{"formula": "amorphous Ga-Zn oxide (Ga:Zn = 1:1)", "case": "O atom (neighbours Ga at 1.85 Å (which has 4 O), Ga at 1.90 Å (4 O), Ga at 1.93 Å (3 O); 3.18 Å from the defect) at an O vacancy holding one H (charge 0; as H on metal; the missing O was bonded to 1 Ga and 3 Zn; nearest metals Zn at 1.8 Å, Zn at 1.9 Å, Ga at 1.9 Å, Ga at 2.9 Å and Zn at 3.0 Å)", "xc": "HSE06 on r2SCAN geometries", "remark": "a learned potential made the glass; it may ionize in a larger cell; this form is never the stable one in HSE06", "s-orbital spin population in the atom's PAW sphere [electrons]": 0.013, "p-electron spin moment of the atom within its PAW sphere [electrons]": 0.038}
{"formula": "amorphous In-Ga-O with In:Ga = 1:2", "case": "In atom (neighbours O at 2.14, 2.14, 2.15, 2.21 and 2.29 Å; nearest metal Ga at 3.20 Å; 3.0 Å from the defect) at an O vacancy holding one H (charge 0; as H on metal; the missing O was bonded to 1 In and 2 Ga; nearest metals Ga at 1.7 Å, In at 2.1 Å, Ga at 2.4 Å, In at 3.0 Å and Ga at 3.6 Å)", "xc": "HSE06 on r2SCAN geometries", "remark": "a learned potential made the glass; it may ionize in a larger cell; this form is never the stable one in HSE06", "s-orbital spin population in the atom's PAW sphere [electrons]": 0.024, "p-electron spin moment of the atom within its PAW sphere [electrons]": 0.013, "d-orbital spin population in the atom's PAW sphere [electrons]": 0.005}
{"formula": "low-density amorphous structure of InGaZnO4 at 5.53 grams per cubic centimetre", "case": "O atom (neighbours Ga at 1.84 Å (which has 4 O), Ga at 1.85 Å (4 O), In at 2.17 Å (3 O); 2.86 Å from the defect) at an O vacancy holding one H (charge 0; as H on metal; the missing O was bonded to 4 In; nearest metals In at 2.2 Å, In at 2.3 Å, In at 2.6 Å, In at 2.7 Å and Ga at 3.6 Å)", "xc": "HSE06 on r2SCAN geometries", "remark": "a learned potential made the glass; this form is never the stable one in HSE06", "s-orbital spin population in the atom's PAW sphere [electrons]": 0.013, "p-electron spin moment of the atom within its PAW sphere [electrons]": 0.057}
{"formula": "amorphous In-Ga-Zn oxide (In:Ga:Zn = 1:1:2)", "case": "In atom (neighbours O at 2.04, 2.09, 2.12, 2.16 and 2.17 Å; nearest metal Zn at 3.00 Å; 3.94 Å from the defect) at an O vacancy holding one H (charge 0; as H on metal; the missing O was bonded to 3 In and 1 Zn; nearest metals Zn at 1.9 Å, In at 2.0 Å, In at 2.3 Å, In at 2.6 Å and Zn at 3.7 Å)", "xc": "HSE06 on r2SCAN geometries", "remark": "a learned potential made the glass; it may ionize in a larger cell; this form is never the stable one in HSE06", "s-orbital spin population in the atom's PAW sphere [electrons]": 0.006, "p-electron spin moment of the atom within its PAW sphere [electrons]": 0.005, "d-orbital spin population in the atom's PAW sphere [electrons]": 0.001}
{"formula": "amorphous Ga-Zn-O with Ga:Zn = 2:1", "case": "O atom (neighbours Ga at 1.98 Å (which has 4 O), Zn at 2.03 Å (4 O), Zn at 2.09 Å (4 O), Zn at 2.09 Å (4 O); 2.44 Å from the defect) at an O vacancy holding two H (charge +1; as H2; the missing O was bonded to 2 Ga and 2 Zn; nearest metals Ga at 2.2 Å, Ga at 2.3 Å, Zn at 2.3 Å, Zn at 2.4 Å and Zn at 3.4 Å)", "xc": "LAK on r2SCAN geometries", "remark": "a learned potential made the glass; this form is never the stable one in HSE06", "s-orbital spin population in the atom's PAW sphere [electrons]": 0.006, "p-electron spin moment of the atom within its PAW sphere [electrons]": 0.046}
{"formula": "amorphous In-Ga-Zn oxide (In:Ga:Zn = 1:4:1)", "case": "Zn atom (neighbours O at 1.92, 1.95 and 2.03 Å; nearest metal Ga at 2.56 Å; 2.07 Å from the defect) at an O vacancy with one H 3.7 Å away (charge 0; as H on metal; the missing O was bonded to 3 Ga; the metals nearest to the vacant site are Ga at 1.5 Å, Zn at 2.1 Å, Ga at 2.6 Å, Ga at 3.1 Å and In at 4.0 Å)", "xc": "HSE06 on r2SCAN geometries", "remark": "a learned potential made the glass; this form is never the stable one in HSE06", "s-orbital spin population in the atom's PAW sphere [electrons]": 0.060, "p-electron spin moment of the atom within its PAW sphere [electrons]": 0.068, "d-orbital spin population in the atom's PAW sphere [electrons]": 0.017}
{"formula": "amorphous Ga-Zn-O with Ga:Zn = 5:1", "case": "Ga atom (neighbours O at 1.79, 1.79 and 1.83 Å; nearest metal Ga at 2.73 Å; 1.98 Å from the defect) at an O vacancy with one H 2.2 Å away (charge 0; as H on metal; the missing O was bonded to 2 Ga and 1 Zn; the metals nearest to the vacant site are Ga at 1.8 Å, Ga at 2.0 Å, Zn at 2.4 Å, Ga at 3.1 Å and Ga at 3.1 Å)", "xc": "LAK on r2SCAN geometries", "remark": "a learned potential made the glass; this form is never the stable one in HSE06", "s-orbital spin population in the atom's PAW sphere [electrons]": 0.028, "p-electron spin moment of the atom within its PAW sphere [electrons]": 0.076, "d-orbital spin population in the atom's PAW sphere [electrons]": 0.020}
{"formula": "amorphous Ga2O3", "case": "Ga atom (neighbours O at 1.86, 1.88, 1.91, 2.02 and 2.06 Å; nearest metal Ga at 2.90 Å; 4.49 Å from the defect) at an O vacancy with one H 2.9 Å away (charge 0; as H on metal; the missing O was bonded to 3 Ga; the metals nearest to the vacant site are Ga at 1.4 Å, Ga at 1.8 Å, Ga at 2.6 Å, Ga at 3.4 Å and Ga at 3.5 Å)", "xc": "LAK on r2SCAN geometries", "remark": "a learned potential made the glass; this form is never the stable one in HSE06", "s-orbital spin population in the atom's PAW sphere [electrons]": 0.002, "p-electron spin moment of the atom within its PAW sphere [electrons]": 0.003, "d-orbital spin population in the atom's PAW sphere [electrons]": 0.002}
{"formula": "amorphous Ga-Zn-O with Ga:Zn = 1:2", "case": "Zn atom (neighbours O at 1.93, 2.00, 2.06 and 2.11 Å; nearest metal Zn at 2.70 Å; 3.72 Å from the defect) at an O vacancy holding one H (charge 0; as H on metal; the missing O was bonded to 1 Ga and 3 Zn; nearest metals Ga at 2.0 Å, Zn at 2.0 Å, Zn at 2.5 Å, Zn at 2.5 Å and Zn at 2.8 Å)", "xc": "LAK on r2SCAN geometries", "remark": "a learned potential made the glass; this form is never the stable one in HSE06", "s-orbital spin population in the atom's PAW sphere [electrons]": 0.002, "p-electron spin moment of the atom within its PAW sphere [electrons]": 0.003, "d-orbital spin population in the atom's PAW sphere [electrons]": 0.003}